Simulation summary

SevenNet-l3i5 (machine-learned potential) gives CdPb2Sn2Te5 [Imm2] (remark: without LO-TO splitting) an ω_max(Γ) of 118 1/cm.
HSE06+BSE gives Mg2SnSiO6 [R3] a BSE refractive index at 589 nm of 1.902.
LDA (VWN) gives CeFeGe3 [I4mm] (under 7.5 GPa) (remark: doubtful: the average over energy may be far from the value at the Fermi level itself, and can even change the other way) a density of states N(E) averaged over approximately E_F ± 0.2 eV of 1.001 states/eV per atom.
GGA-PBEsol gives ordered Ge0.25Si0.75 [R3m] a computed band gap E_g of 0.41 eV.
r²SCAN predicts that LuAg2In [I4/mmm] has a density of states N(E) averaged over approximately E_F ± 0.4 eV of 0.315 states/eV per atom.
GGA-PBEsol predicts that L21 Co2FeAl (ε = +1.5% along [111], all other strain components zero) has a softest optical mode frequency at q = 0 (negative if unstable) of 232.9 1/cm.
HSE06 predicts that HfPt2Cu [I4/mmm] has a volume per atom of 15.5 Å^3/atom.
GGA-PBEsol predicts that Mo2WTiSi4 [Pmm2] has a softest optical mode frequency at q = 0 (negative if unstable) of 48.20 1/cm.
rev-vdW-DF2 gives Ba2PdAuP2 [P-6m2] (under 6 GPa) a computed band gap E_g of 0.00 eV.
GGA-PBEsol predicts that Ag2SnTeO6 [R3] (remark: without LO-TO splitting) has an ω_max(Γ) of 597 1/cm.
optB88-vdW gives Ba2CdH6 [Fm-3m] (keeping the Ba2MgH6 lattice) a computed band gap E_g of 1.78 eV.
r²SCAN predicts that HgZn2S3 [Imm2] has a softest optical mode frequency at q = 0 (negative if unstable) of 39.30 1/cm, a directionally averaged lattice thermal conductivity κ_L at 300 K of 3.739 W/(m K) and an average lattice thermal conductivity of the isotopically pure crystal at 300 K of 3.804 W/(m K).
WC predicts that MgLuPdAg [F-43m] (remark: doubtful: it includes the strain energy of another functional's geometry) has a heat of formation of -0.56 eV per atom.
r²SCAN predicts that SbTe2 [C2/m] (keeping the AsTe2 lattice) has a density of states N(E) averaged over approximately E_F ± 0.2 eV of 0.431 states/eV per atom.
SCAN+rVV10 gives Nb3MoSi2Ge2 [Pmm2] a density of states N(E) averaged over approximately E_F ± 0.2 eV of 0.459 states/eV per atom.
SevenNet-0 (machine-learned potential) gives ordered Zn0.5Cd0.5Ti2O5 [Amm2] a S-wave velocity of the polycrystalline material of 2.260 km s⁻¹ and an elastic Debye temperature θ_D of 312.7 K.